{"formula": "strontium-doped Hf₀.₅Zr₀.₅O₂ in the polar Pca2_1 phase, Sr on 6.25% of cation sites with compensating V_O on 3.12% of O sites", "case": "(001) thin film under +2% epitaxial strain, equal biaxial, one Hf₁₅Zr₁₅Sr₂O₆₂ SQS supercell, single-domain, Cartesian 1 along the longest lattice vector of the polar cell, 3 along +P with fluorite as the zero of polarization", "xc": "r2SCAN meta-GGA", "remark": "not checked against measurements", "elastic constant C11 [GPa]": 197, "elastic constant C22 [GPa]": 315, "elastic constant C33 [GPa]": 321, "elastic constant C23 [GPa]": 92, "elastic constant C13 [GPa]": 59, "elastic constant C12 [GPa]": 52}
{"formula": "clean GaAs (110)", "case": "reaction GaCl3(g) → GaCl2* + Cl* (dissociative adsorption; GaCl2 goes to the Ga atom and Cl to the As atom) at two top atoms that face each other across a trough (bare Ga and bare As), periodic surface cell, 1.35 nm²", "xc": "r²SCAN+rVV10", "Bader charge of the reacting As atom at the transition state [e]": -0.37, "Bader charge of the reacting Cl atom at the transition state [e]": -0.50}
{"formula": "aqueous cleavage of the Ge-O bond of Ge(GeH3)3-OH (a cluster model of germanium) by water", "case": "associative pathway in pure water, 3 extra explicit H2O", "xc": "PBE0-D3(BJ)/SMD//B3LYP-D4", "remark": "this method missed its lab check; the change with temperature is unreliable", "log10 of the Eyring rate per bond in s⁻¹ (80 °C, in pure water)": -4.4, "log10 of the Eyring rate per bond in s⁻¹ (160 °C, in pure water)": -2.7}
{"formula": "amorphous InGaZnO₄ with a surface OH concentration of 6.9 per nm²", "case": "reaction O-H* + O-Zr(C5H5)(NMe2)2* → (O)2Zr(C5H5)(NMe2)* + HNMe2 (later ligand exchange; following O-H* + ZrCp(NMe2)3 → O-Zr(C5H5)(NMe2)2* + HNMe2; the grafted Zr is bonded to two O of the surface), periodic surface cell, 1.16 nm²", "xc": "rev-vdW-DF2//r²SCAN+rVV10", "remark": "r2SCAN+rVV10 missed its lab check on barriers; a higher saddle may lie on the way; may be largely strain; one patch of a glass that a learned potential made; the path ends above the lowest product, and the step's own rise may be far lower", "overall barrier (largest rise from any state to a later one, desorption included) [eV]": 1.43}